Calculated properties

Cs₂Rb₂MoO₅ in C2, #5 by an optimally tuned hybrid (PBE-based, with a spin-orbit correction) -> calculated smallest vertical gap minus fundamental gap at the optimally tuned hybrid level 0.00 eV
cubic zirconium monoboride by DFT-r2SCAN -> total magnetic moment per atom 0.0 μ_B/atom
SiTeSe in I2₁2₁2₁, #24 by r²SCAN+rVV10 -> ΔHf -0.3 eV/atom
cubic tin tungstate by DFT-r2SCAN -> calculated density 6.11 g/cc, energy relative to the most stable decomposition products 28 meV per atom, cohesive energy (E_coh) 5.76 eV/atom
NbAs7O13 in R3m by DFT-HSE06 -> calculated Eg 5.3 eV
MgNiO₃ in R3̄, #148, gap: HSE06, wavelength: 589, thickness: 500 by an independent-particle absorption spectrum (r²SCAN, shifted to HSE06's gap) -> calculated energy of the absorption threshold above the fundamental gap 0.07 eV, variation of the optical absorption onset with polarisation 0.00 eV
La₂ThB₆C₃ in R3̄m, #166 by r²SCAN+rVV10 -> mean atomic volume 13 Å^3/atom
TaNb2N5 in Cmcm by DFT-r2SCAN -> total magnetic moment per atom 0.0 μ_B/atom
CsLa₂CuTeS₃ in Cmcm, #63 by DFT-HSE06 -> calculated smallest valence-to-conduction band separation at the same k-point 2.38 eV
KPbF3 in R3c by DFT-HSE06 -> calculated Eg 5.3 eV
Ca₂HoBiO₆ in R3, #146 by DFT-r2SCAN -> calculated density 6.45 g/cc
Er₄Mg₃Mo in I4/mmm, #139 by DFT-r2SCAN (remark: 4f moments left out) -> total magnetic moment per atom 0.0 μ_B/atom
SrLuScO4 in Cmc21 by DFT-r2SCAN -> calculated smallest valence-to-conduction band separation at the same k-point 3.44 eV
Rb₂Br₃ClF₂ in I4mm, #107 by HSE06 with spin-orbit coupling -> calculated Eg 3.1 eV
KV₃O₆(SeO₃)(TeO₃) in P6₃, #173 by DFT-r2SCAN -> ΔHf -2.0 eV/atom
KAuSe in Cmcm by r²SCAN+rVV10 -> ε(0) 8